Calculated properties

HSE06, of the electrons alone, at long wavelengths run on PbBi6O4(PO4)4 (space group P-1) finished: refractive index = 2.017, birefringence = 0.057
HSE06, of the electrons alone, at long wavelengths run on Ca9Y2O12 (space group C2/m) finished: refractive index = 1.822, birefringence = 0.025
HSE06, of the electrons alone, at long wavelengths run on α-Sr3(PO4)2 (space group R-3m) finished: refractive index = 1.696, birefringence = 0.008
HSE06, on the structure from r2SCAN, of the electrons alone, at long wavelengths run on triclinic FeSi22O44(PO4) (space group P1) finished: refractive index = 1.546, birefringence = 0.014